Compound; System; Method; Remark; XPS chemical shift of Zr 3d5/2 from the substrate component [eV]
hydroxylated monoclinic ZrO2(-111) surface (4.5 bridging OH/nm²); "surface Zr atom (bonded to 6 O, and to F of the adsorbate; 1.5 Å below the adsorbate-free surface's top heavy atom) beside reacted XeF2 (split into Xe (with no bond to the surface) and 2 × F (on Zr)), at a coverage of 0.75/nm²"; PBEsol ΔSCF on r2SCAN+rVV10 geometries; "its lab check passed, but had no case like this; other products may be lower; less sure for a transition metal in a compound"; -0.12